DFT results

r²SCAN+rVV10 predicts that cubic SnK₂Br₆ (Fm3̄m, No. 225) (remark: doubtful: it includes the strain energy of another functional's geometry) has an enthalpy of formation of -1.53 eV/atom. As measured, SnK2Br6 (phase not stated) has a formation enthalpy of -1218 kJ/mol (298 K).

WC predicts that Mo₆O (P3̄1m, No. 162) has an enthalpy of formation of -0.09 eV/atom.

DFT (PBE) predicts that Sn₂Co₄Sm₃As₂ (Immm, No. 71) has an enthalpy of formation of -0.56 eV/atom.

r2SCAN meta-GGA gives PdPtSi₂ (Pmn2₁, No. 31) (remark: doubtful: it includes the strain energy of another functional's geometry) an enthalpy of formation of -0.61 eV/atom.

DFT (PBEsol) gives ZrGe2SiO8 (P3) an enthalpy of formation of -2.33 eV/atom.

PET-OMat-S+D3(BJ) (machine-learned potential) predicts that B₂Al₃As₄Sb (Cm, No. 8) has an enthalpy of formation of 0.07 eV/atom.

PBE+U gives FeMn₂In₃O₉ (Cmc2₁, No. 36) an enthalpy of formation of -1.95 eV/atom.

DFT (PBEsol) predicts that CdPdP₄ (Pc, No. 7) has an enthalpy of formation of -0.18 eV/atom.

DFT (PBE) gives AgNaO (F4̄3m, No. 216) an enthalpy of formation of -0.53 eV/atom.

DFT (PBEsol) gives Al₄NiPt₂Ir (Pmm2, No. 25) an enthalpy of formation of -0.86 eV/atom.

PET-OMAD-S+D3(BJ) (machine-learned potential) gives Ga₃AlB₄N₄Sb₄ (P6̄m2, No. 187) an enthalpy of formation of 0.53 eV/atom.

optB88-vdW predicts that ordered Hf₀.₂₅Zr₀.₇₅Si₂ (Amm2, No. 38) has an enthalpy of formation of -0.57 eV/atom.